r2SCAN with independent particles and HSE06's gap, where absorption reaches 1 per μm run on Ag₃KSe₂ (P3̄m1, trigonal) (remark: by direct transitions alone, 0.40 eV above the indirect gap) finished: optical absorption edge taken at α = 1 μm⁻¹ = 2.76 eV
r2SCAN+rVV10 run on FeNaSe₂ (C2/c, monoclinic) finished: electron effective mass m* = 4.66 m_e
HSE run on tetragonal barium acetylide (I4/mmm, tetragonal) finished: cell volume per atom = 23.0 Å^3/atom
r²SCAN run on ThAs2 (Pnma) finished: E_f = -1.22 eV per atom
r2SCAN+rVV10 run on B₄N₄H₃F₃ (R3, rhombohedral) finished: E_f = -1.55 eV per atom
r2SCAN+rVV10 run on TlHf2N3 (P-3m1) finished: E_f = -1.41 eV per atom
r²SCAN run on ScTeBr (Pmmn, orthorhombic) finished: optical dielectric constant calculated with r2SCAN = 7.27
r2SCAN+rVV10 run on AcTlTe₂ (R3m, rhombohedral) finished: cell volume per atom = 40.3 Å^3/atom
r²SCAN run on Cs₂SnF₆ (cesium hexafluorostannate(IV)) (Fm3̄m, cubic) finished: cell volume per atom = 21.4 Å^3/atom
HSE run on Pd2OCl2 (I41/amd) finished: calculated bandgap energy = 2.52 eV
PBEsol, harmonic run on RaLiBr₃ (Pm3̄m, cubic) finished: minimum PBEsol ω_opt at Γ (< 0 if imaginary) = 30 1/cm, GGA-PBEsol frequency of the top Gamma-point phonon excluding the LO shift = 284 1/cm, lowest cell-doubling zone-boundary phonon frequency from PBEsol (imaginary frequencies given as negative) = -49 1/cm, largest imaginary phonon frequency from PBEsol (shown as negative, 0 if none) = -49 1/cm, upper edge of the PBEsol phonon spectrum = 331 1/cm, PBEsol phonon frequency of the octahedral tilting mode (imaginary shown as negative) = -49 1/cm
GGA-PBEsol run on ZrBeB (I41md) finished: electron-phonon-coupling-weighted log-average phonon energy = 35.2 meV, λL (clean limit) = 51 nm, intrinsic coherence length ξ0 = 286 nm, superconducting gap anisotropy on the Fermi surface = 22 %, λep⟨(ħω)²⟩ = 992 meV²